DFT results

compound  symmetry  case  functional  result
VNi6Ge6  P6/mmm  -  PET-OMat-S (machine-learned potential)  volume 13.2 Å³/atom
monoclinic MgFe2O4  No. 10  manganese-on-iron substitution, 1 in 8  DFT-PBEsol  lattice constant a 5.184 Å; lattice constant b 3.058 Å; lattice constant c 5.204 Å; mean distance from the doped site to its 4 nearest neighbours 1.816 Å; change in volume per atom -0.211 %